{"formula": "CuSe (copper monoselenide)", "case": "2D slab", "xc": "PBE", "remark": "without LO-TO splitting", "highest-frequency Γ mode without LO–TO splitting [cm-1]": 225}